DFT results

crystal & space group & case & theory & remark & smallest-magnitude principal value of the ¹⁷O hyperfine tensor [MHz] & ¹⁷O HFC principal value A$_{ii}$ (second largest in magnitude) [MHz] & ¹⁷O principal hyperfine coupling constant (largest in magnitude) [MHz] & core correction A$_{1c}$ to the ¹⁷O Fermi-contact hyperfine coupling [MHz] \\
\hline
ordered Hf$_{0.5}$Zr$_{0.5}$O$_{2}$ & Pc & Cu substituting for Hf, polar orthorhombic phase, Hf and Zr in alternate (001) planes, charge +1, spin 2, about C1 symmetry, nucleus: O with 1 Cu at 1.94 Å and 2 Zr at 2.04 to 2.16 Å, 1.94 Å from the atom with the most spin & HSE06 hybrid DFT & this charge is never the stable one; a lower, rearranged state exists & -3.79 & -4.33 & -35.9 & 9.02 \\
α-quartz SiO$_{2}$ & - & complex of a H interstitial and a Si vacancy, charge +1, spin 1, about C1 symmetry, nucleus: O with 1 O at 1.21 Å, part of the defect, 1.21 Å from the atom with the most spin & HSE06 hybrid DFT & - & 54.8 & -78.6 & -81.5 & 72.7 \\